DFT results

BiY3O7 [P-1, no. 2], (0 1 0) face, outermost layer 3 O, subsurface Y, from the bulk band edges | DFT-r2SCAN | CBM depth below vacuum 4.23 eV